DFT results

compound; symmetry; system; theory; result
Ti3PtS8; P-3m1; -; HSE06+D3; theoretical Eg 0.8 eV
RuPtRhAl; F-43m; on the lattice of RuPtNiAl; r²SCAN; avg. Fermi velocity vF 2.314 10⁵ m/s